transition-state theory on rev-vdW-DF2//r2SCAN+rVV10 gives the reaction AlCH3(g) + H* → AlH(CH3)* (insertion in a surface bond) at a surface C atom at a step's edge on hydrogen-terminated 4H-SiC (0001) with bilayer-height steps (periodic surface cell, 2.62 nm²) (remark: not checked against measurements; a barrierless path may exist) a log₁₀ of the rate of crossing the barrier from the gas, per free site, in s⁻¹, at p = 1 Torr and T = 1100 °C of 0.0, a log₁₀ of the rate of crossing the barrier from the gas, per free site, in s⁻¹, at p = 1 Torr and T = 1350 °C of 0.6 and a log₁₀ of the rate of crossing the barrier from the gas, per free site, in s⁻¹, at p = 1 Torr and T = 1600 °C of 1.1. optB86b-vdW predicts that a monolayer of InSe atop a polar Al₂Te₃ monolayer isostructural with α-In₂Se₃ ((1×1)/(1×1) cell, lattice mismatch taken up by the polar layer, its dipole and fourfold-coordinated side facing InSe) (remark: not checked against measurements; rough, as the gap is nearly or fully closed; sensitive to the choice of valence shells) has a binding energy between the layers of 19.33 meV/Å² and a perpendicular distance between facing atomic planes of neighbouring layers of 3.220 Å. r2SCAN molecular dynamics gives a recoiling Si atom in Si2N2O (sinoite structure, axes c < b < a, bonded to 3 N and 1 O, 200-atom cell at 0 K, kicked about 3° off the line of one of its bonds, towards that neighbour, 3° from pointing at a bonded neighbour, 97° from the c axis, on a line that passes 0.1 Å from the O atom 1.6 Å ahead) a maximum kinetic energy of any atom other than the PKA at a recoil energy of 11.9 eV of 5.7 eV, a maximum kinetic energy of any atom other than the PKA at a recoil energy of 14.3 eV of 7.0 eV, a maximum kinetic energy of any atom other than the PKA at a recoil energy of 17.2 eV of 8.8 eV, a maximum kinetic energy of any atom other than the PKA at a recoil energy of 20.6 eV of 10.9 eV, a maximum kinetic energy of any atom other than the PKA at a recoil energy of 24.8 eV of 13.5 eV and a maximum kinetic energy of any atom other than the PKA at a recoil energy of 29.7 eV of 16.7 eV. r²SCAN gives interstitial Si in diamond cubic Si in Fd-3m (net spin 0 μB at charge +2 and 1 μB at charge +1) (remark: one charge is never the lowest (negative U); from an extrapolated curve; such barriers missed their lab check, and real ones can be far lower) a classical thermal barrier for electron capture from the 1D configuration-coordinate model, starting charge state +2 of 0.03 eV, a ΔE_b for e⁻ capture (Marcus), initial charge state +2 of 0.00 eV and a hole capture barrier from Marcus theory (initial charge state +1) of 0.01 eV.